- gaseous PMe2(OiPr), name: isopropoxydimethylphosphine: ωB97M-V//ωB97X-D3(BJ) P 3p character of the orbital vacated on vertical ionization 54 %, P 3s character of the orbital vacated on vertical ionization 14 %, O 2p character of the orbital vacated on vertical ionization 13 %, H 1s character of the orbital vacated on vertical ionization 8 %, C 2p character of the orbital vacated on vertical ionization 8 %, root-mean-square (RMS) radius of the orbital from which the electron is removed in vertical ionization 1.7 angstrom